ScTaO₄ [P2₁, #4], (001) slab, 5.1 Å slab
functional: DFT-PBEsol
electron affinity: 1.42 eV

In3GaNAs3 [Cm], (010) surface, 6.0 Å film
functional: DFT-HSE06
electron affinity: 4.22 eV

Cd3SeTe2 [Cc], (010) surface, 13.5 Å film
functional: DFT-PBEsol
electron affinity: 4.24 eV

ordered Hf₀.₅Ti₀.₅Te₂ [Imma, #74], (110) slab, 8.3 Å slab
functional: DFT-HSE06
remark: doubtful
electron affinity: 4.98 eV

Ga₃AlN₂As₂ [Cm, #8], (010) slab, 7.1 Å slab
functional: DFT-r2SCAN
electron affinity: 4.08 eV

Ho₂O₃ [P-3m1, #164], (11-20) slab, 5.4 Å slab
functional: DFT-PBEsol
remark: not the ground state
electron affinity: 3.03 eV

GaAl2As3 [Pmn21], (100) surface, 10.0 Å film
functional: DFT (LDA)
electron affinity: 4.45 eV

AlNbO₄ [C2/c, #15], (010) slab, 5.0 Å slab
functional: DFT-PBEsol
electron affinity: 3.54 eV

MgCd₃S₃Se [P3m1, #156], (11-20) slab, 10.4 Å slab
functional: DFT-r2SCAN
electron affinity: 3.94 eV

Mn2CuAs2O8 [P-1], (001) surface, 6.2 Å film
functional: HSE12
electron affinity: 4.12 eV

HBiSe2O6 [Cc], sheet, 2 layers
functional: rVV10
remark: doubtful
electron affinity: 2.63 eV

ordered ZnS₀.₄Te₀.₆ [I-4m2, #119], (100) slab, 6.2 Å slab
functional: DFT-PBEsol
remark: doubtful: the cells may differ in a second way, such as a distortion that only some of them made, so their differences needn't come from the stated change
electron affinity: 3.77 eV

Rb₂CdF₂Cl₂ [I4/mmm, #139], (100) slab, 9.1 Å slab
functional: DFT-HSE06
electron affinity: 1.86 eV

YScCSe [P63mc], (11-20) surface, 3.6 Å film
functional: DFT-HSE06
remark: doubtful: this k-mesh is coarse for a metal
electron affinity: 2.17 eV

NaF₃ [R-3m, #166], (11-20) slab, 5.6 Å slab
functional: DFT-PBEsol
electron affinity: 5.85 eV

SrZnO₂ [P3₁21, #152], (10-10) slab, 11.4 Å slab
functional: DFT (LDA)
electron affinity: 2.01 eV

Cd5S3Se2 [Imm2], (100) surface, 8.4 Å film
functional: mTASK
electron affinity: 3.01 eV

CdZn₃S₂Te₂ [P3m1, #156], (11-20) slab, 4.1 Å slab
functional: DFT-r2SCAN
electron affinity: 3.08 eV

InS [R-3m, #166], two-dimensional structure, 1 layer thick
functional: DFT (LDA)
electron affinity: 4.91 eV

InSnSe₃, two-dimensional structure
functional: DFT-PBEsol
electron affinity: 4.78 eV

CsCNSe [Pnma, #62], (010) slab, 12.7 Å slab
functional: HSE12
electron affinity: 0.95 eV

LiLuS2 [I41/amd], (101) surface, 9.5 Å film
functional: HISS+SOC
electron affinity: 2.88 eV

WMoS₃Se [C2/m, #12], two-dimensional structure, 2 monolayers
functional: r²SCAN+rVV10
electron affinity: 4.41 eV

ScAg₂InO₄ [P-3m1, #164], (10-10) slab, 11.2 Å slab
functional: DFT-PBEsol
electron affinity: 4.71 eV